compound, symmetry, theory, energy of formation [eV per atom]
Ba₁₆Sn₇GeS₃₂, P1, r2SCAN+rVV10, -1.71
MgCu7Al5, Imm2, DFT (r2SCAN), -0.20